* loss of one H atom from adsorbed CHOH to the Ru(10-11) surface, leaving HCO* and H*: harmonic transition-state theory on r²SCAN+rVV10//rev-vdW-DF2 (remark: the same calculation in rev-vdW-DF2 missed its lab check on barriers) log10 of the forward rate constant in s⁻¹ (200 °C) 7.9, log10 of the forward rate constant in s⁻¹ (300 °C) 8.9, log10 of the forward rate constant in s⁻¹ (400 °C) 9.6, log10 of the backward rate constant in s⁻¹ (300 °C, per site at unit coverages) -1.7
* elementary step NH3* → NH2* + H* on the Ni-terminated (100) surface of δ-Ni2Si (axes b < a < c): harmonic transition-state theory on rev-vdW-DF2 (remark: this method missed its lab check on barriers) log10 of the forward rate constant in s⁻¹ (200 °C) -1.9, log10 of the forward rate constant in s⁻¹ (300 °C) 0.5, log10 of the forward rate constant in s⁻¹ (400 °C) 2.2, log10 of the backward rate constant in s⁻¹ (300 °C, per site at unit coverages) 1.9, log10 of the reaction probability per collision from the gas (300 °C) -4.7
* reaction Ir(chd)* + O* → Ir(cyclo[CH2CHCHCHCHCH])* + OH* on Ir(211), chd: 1,3-cyclohexadiene: harmonic transition-state theory on RPBE//rev-vdW-DF2 log10 of the forward rate constant in s⁻¹ (200 °C, per site at unit coverages) 1.2, log10 of the forward rate constant in s⁻¹ (300 °C, per site at unit coverages) 3.4, log10 of the forward rate constant in s⁻¹ (400 °C, per site at unit coverages) 4.9, log10 of the backward rate constant in s⁻¹ (300 °C, per site at unit coverages) 1.5
* splitting of chemisorbed W(OH)Cl4 into adsorbed WOCl4 and a hydrogen adatom on Si-terminated WSi2(112) with the tetragonal structure: harmonic transition-state theory on r²SCAN+rVV10//rev-vdW-DF2 (remark: the same calculation in rev-vdW-DF2 missed its lab check on barriers; the surface itself rearranges; only an estimate, as no saddle converged) log10 of the forward rate constant in s⁻¹ (200 °C) 4.1, log10 of the forward rate constant in s⁻¹ (300 °C) 5.6, log10 of the forward rate constant in s⁻¹ (400 °C) 6.7
* reaction Ni(acac)2* → Ni(CH3C(O)CC(CH3)O)(acac)* + H* on Al/Ni-terminated NiAl(110) precovered with 21.9 Ni per nm², 1.64 nm² cell, acac: acetylacetonate: harmonic transition-state theory on rev-vdW-DF2 (remark: this method missed its lab check on clean surfaces' barriers; the program warned about an electronic state; the surface itself rearranges; may be too fast, as any rise to the separated fragments isn't counted) log10 of the forward rate constant in s⁻¹ (200 °C) 0.6, log10 of the forward rate constant in s⁻¹ (300 °C) 2.7, log10 of the forward rate constant in s⁻¹ (400 °C) 4.2
* the reaction CH2C(O)CH2O* + O* → CH2C(O)CHO* + OH* on Cu(111): harmonic transition-state theory on RPBE//rev-vdW-DF2 log10 of the forward rate constant in s⁻¹ (200 °C, per site at unit coverages) 3.3, log10 of the forward rate constant in s⁻¹ (300 °C, per site at unit coverages) 5.0, log10 of the forward rate constant in s⁻¹ (400 °C, per site at unit coverages) 6.2, log10 of the backward rate constant in s⁻¹ (300 °C, per site at unit coverages) -1.1
* the reaction N2H4* + F* → NH2NH* + HF* on N-terminated ε-TaN(10-11): harmonic transition-state theory on RPBE//rev-vdW-DF2 (remark: a reactant or product has no intact minimum) log10 of the forward rate constant in s⁻¹ (200 °C, per site at unit coverages) -2.5, log10 of the forward rate constant in s⁻¹ (300 °C, per site at unit coverages) 0.5, log10 of the forward rate constant in s⁻¹ (400 °C, per site at unit coverages) 2.6
* dissociation of adsorbed C2H2 into 2 adsorbed CH on the Al/Rh-terminated RhAl(110) surface: harmonic transition-state theory on optB88-vdW//rev-vdW-DF2 (remark: the same calculation in rev-vdW-DF2 missed its lab check on barriers) log10 of the forward rate constant in s⁻¹ (200 °C) -7.6, log10 of the forward rate constant in s⁻¹ (300 °C) -4.0, log10 of the forward rate constant in s⁻¹ (400 °C) -1.4, log10 of the backward rate constant in s⁻¹ (300 °C, per site at unit coverages) 6.4, log10 of the reaction probability per collision from the gas (300 °C) -1.7